Computed values

PET-OMat-S (machine-learned potential) predicts that ScRuNiZn [Pmmm] has an E_form of -0.4 eV per atom.

LDA gives TiCu₂ [#63] an E_form of -0.1 eV per atom.

LDA predicts that Ag2GeSiTe4 [Fmm2] has an E_form of 0.0 eV per atom.

MACE-MPA-0 (machine-learned potential) gives TaNb₂Au₃ [#123] an E_form of -0.1 eV per atom.

r²SCAN predicts that CuRhPt₄Al₆ [#139] has an E_form of -0.9 eV per atom.

SevenNet-l3i5 (machine-learned potential) predicts that TaMoRu₄Pt₂ [#139] has an E_form of -0.3 eV per atom.

LDA predicts that TiIrPt₂ [#123] has an E_form of -0.8 eV per atom.

PET-MAD-S 1.6+D3(BJ) (machine-learned potential) gives Ca3MgPAsI2 [Pm] an E_form of -1.6 eV per atom.

WC gives Hf₂ZrVN₄ [#156] (remark: doubtful: it includes the strain energy of another functional's geometry) an E_form of -1.6 eV per atom.

MACE-MPA-0 (machine-learned potential) predicts that MgCu₂B₂ [#139] has an E_form of 0.1 eV per atom.

GGA-PBEsol gives Ti3GaN2 [P63/mmc] an E_form of -1.5 eV per atom.

LDA gives D1a MoNi₄ an E_form of -0.1 eV per atom.

r²SCAN gives RbLi2OCl [P4/mmm] an E_form of -1.7 eV per atom.

LDA predicts that K₄Na₃LiS₂Se₂ [#42] has an E_form of -1.2 eV per atom.

GGA-PBEsol predicts that Sr₂Cu₂InSi [#99] has an E_form of -0.3 eV per atom.

r²SCAN gives Cs₂ThBr₆ [#164] an E_form of -2.2 eV per atom.